Computed values

When N on O's site next to Y on Zr's site in monoclinic ZrO2 (P21/c) (charge +1, spin 1/2, on the O site with 3 Zr at a mean 2.09 Å, about C1 symmetry, nucleus: Zr with 7 O at 2.04 to 2.30 Å, 3.14 Å from the atom with the most spin) is calculated with PBEsol on HSE06 geometries, the CQ(⁹¹Zr) is -35.6 MHz and the Voronoi spin population of the atom is 0.014 electrons.
When the loss of H⁺ and H₂O from [Pb(C₂H₄NO₂)(H₂O)₃]⁺ to give [Pb(C₂H₄NO₂)(OH)(H₂O)] in water (ligand, in any protonation state: glycinate) is calculated with ωB97M-V/SMD//B3LYP-D4 with 12 explicit outer waters (remark: this method missed its lab check; the method's mean absolute error on like measurements is 1.6 log units), the −log₁₀ Ka (T = 25 °C) is 7.0 and the ΔrG° at 25 °C is 40.0 kJ/mol.
When a Li interstitial defect in zinc-blende indium antimonide (under the most favourable growth conditions for the dopant, Δμ_Li = -0.84 eV relative to the elemental phase) is calculated with r2SCAN+rVV10 with HSE06 band edges (remark: an unsure finite-size correction; a lower state may be missing; not checked against measurements), the formation energy at the VBM for charge state +1 is -0.31 eV and the energy of defect formation with the Fermi level at the gap centre is -0.13 eV.
We ran harmonic transition-state theory on optB88-vdW//rev-vdW-DF2 on CH₃CH₂I* → CH₃CHI* + H* on Ru(0001) already carrying 11.8 × 10¹⁴ F adatoms/cm² (A = 1.02 nm²) (remark: the same calculation in rev-vdW-DF2 missed its lab check on clean surfaces' barriers; the barrier may be far too high, as the path may not begin at the reactant's lowest pose) and found that its log10 k_fwd (s⁻¹) at 200 °C is -7.0, its log10 k_fwd (s⁻¹) at 300 °C is -3.7, its log10 k_fwd (s⁻¹) at 400 °C is -1.4, its 300 °C reverse rate constant per site at unit coverages, log10(k/s⁻¹) is 11.5 and its log10 γ (reaction probability per gas-phase collision with the surface, no blocking by the layer, 300 °C) is -8.3.